DFT results

We ran r²SCAN+rVV10 on Ba$_{7}$Ga$_{4}$Sb$_{9}$ (Pmmn) and found that its volume is 35 A^3/atom. We ran r²SCAN on Er$_{4}$PdGa$_{12}$ (Im$\bar{3}$m) and found that its volume is 18 A^3/atom.